[ωB97X-D3(BJ)] gaseous S(OiPr)2, name: diisopropoxosulfur: Hirshfeld charge on S = 0.12 e, Hirshfeld charge on each isopropoxo ligand = -0.06 e